{"compound": "tetragonal CsAuBr3 perovskite", "space_group": "I4/mmm", "system": "(100) surface, 11.5 Å film", "method": "HSE06@PBE", "CBM depth below vacuum [eV]": 5.09}